Simulation summary

When CoSi₂ (cobalt disilicide) (Fm3̄m) (fluorite-type structure, under a constant hydrostatic tension of 2 GPa, in shear on (001) along [110], other stresses relaxed, stress and strain counted from the hydrostatic state) is calculated with r2SCAN (remark: past the first instability in r2SCAN), the frequency of the softest non-translational phonon mode in a small supercell under 14% shear strain (negative values denote imaginary modes) is -1.49 THz.